Computed values

crystal  symmetry  method  remark  result
hexagonal InBiO2 (indium bismuth oxide)  P6_3/mmc, no. 194  HSE  without LO-TO splitting  highest zone-center phonon 544 cm⁻¹
CdLa2VO6  R-3  r²SCAN  -  magnetic moment 0.10 μB per atom